DFT results

| Crystal | Symmetry | Case | Theory | Remark | Result |
|---|---|---|---|---|---|
| Zr2S2SeTe | P21/m | - | BEEF-vdW | doubtful: it includes the strain energy of another functional's geometry | ΔH_f -1.34 eV atom⁻¹ |
| ordered ZnGa1.5Al0.5In | Immm | - | LAK | doubtful: it includes the strain energy of another functional's geometry | ΔH_f 0.20 eV atom⁻¹ |
| LuCuCdAs2 | P3m1 | - | r²SCAN+D3(BJ) | doubtful: it includes the strain energy of another functional's geometry | ΔH_f -0.69 eV atom⁻¹ |
| magnesium gold antimonide (MgAuSb) | F-43m | under biaxial strain of -2% in the (001) plane | HSEsol | - | near-Fermi-level density of states (DOS, window half-width ≈ 0.2 eV) 0.086 states/eV per atom; energy relative to the unstrained structure 4.796 meV/atom; mean in-plane normal stress in the tension-positive convention -1.875 GPa |
| Cr7Sn intermetallic | Pm-3 | same cell size and shape as Cr7Ge | r²SCAN | - | ⟨d_NN⟩ 2.152 Å; ⟨d⟩ from the Sn site to its 12 NNs 2.583 Å |
| hafnium tantalum molybdenum sulfide (HfTaMoS6) | R3 | - | PBEsol | - | net magnetic moment μ 0.00 μB per atom |
| Bi6S2Se4Te3 | Cm | - | r²SCAN | doubtful: it includes the strain energy of another functional's geometry | ΔH_f -0.33 eV atom⁻¹ |
| Co6AgRu2Al6 intermetallic | Fmmm | - | PBEsol | - | net magnetic moment μ 0.49 μB per atom |
| LaAsO3 | R3m | on the lattice of LuAsO3 | HSE06 | - | theoretical direct band gap 5.043 eV; elastic modulus C11 161.4 GPa; elastic modulus C12 247.4 GPa; elastic modulus C13 117.9 GPa; elastic modulus C33 26.70 GPa; elastic modulus C44 -7.76 GPa |
| ordered Hg0.5Zn0.5Se0.5Te0.5 | Pmm2 | - | Stillinger-Weber (force field) | - | V/N 28.0 Å3/atom |
| calcium bismuth indium sulfide (Ca2BiInS5) | Cmc2_1 | - | HSE06 | - | V/N 23.6 Å3/atom |
| CGe6Si3 | R3m | - | r²SCAN | - | V/N 19.8 Å3/atom |